We ran GGA-PBEsol on Al2GaN4Sc (P-42m) (-1.6% biaxial strain in the (001) plane) and found that its strain component in the direction normal to (001) is 1.901 %.
We ran GGA-PBEsol on Al2La3O9Ti (P4/mmm) (+2% biaxial strain in the (001) plane) and found that its strain component in the direction normal to (001) is -1.573 %.
When CMoSi (I4mm) (+1.6% biaxial strain in the (001) plane) is calculated with GGA-PBEsol, the strain component in the direction normal to (001) is -0.462 %.
When O4Pb3Sn (I4mm) (-2.4% biaxial strain in the (001) plane) is calculated with rev-vdW-DF2, the strain component in the direction normal to (001) is 3.522 %.
When WMoO6 (P4cc) (-1.6% biaxial strain in the (001) plane) is calculated with GGA-PBEsol, the strain component in the direction normal to (001) is 0.722 %.
We ran GGA-PBE on In2N5Sc3 (I4/mmm) (+1.5% biaxial strain in the (001) plane) and found that its strain component in the direction normal to (001) is -1.183 %.
We ran r2SCAN meta-GGA on MoNi (P4/mmm) (+1.6% biaxial strain in the (001) plane) and found that its strain component in the direction normal to (001) is -1.744 %.
We ran GGA-PBEsol on Ruddlesden–Popper Cl2Co2O5Sr3 (+2% biaxial strain in the (001) plane) and found that its strain component in the direction normal to (001) is -2.726 %.